At the RPBE level, the (001) face of Mo₄SiB₄ (#115) shows a RPBE E_ads(O₂, molecular) of -0.25 eV.
At the RPBE level, the (112) face of intermetallic Co₅Pt₂ (#12) shows a RPBE E_ads(O₂, molecular) of -1.17 eV.
According to RPBE, the (001) face of intermetallic K₂MgAu₉ (#25) has a RPBE E_ads(O₂, molecular) of -0.82 eV.